DFT results

Hf3ZrO8 (P2/m) / LAK (remark: doubtful: it includes the strain energy of another functional's geometry) / E_form: -3.90 eV per atom
niobium platinum sulfide NbPtS4, isolated sheet, biaxial strain ε_∥ = +2.4% / PBE / workfunction: 5.48 eV
ordered Sb0.5P0.5As2Ga2 (#8) / PBEsol+D3 / E_form: -0.13 eV per atom
SrLi9Co2 (P6/mmm) / MACE-MPA-0 (machine-learned potential) / K_0: 13 GPa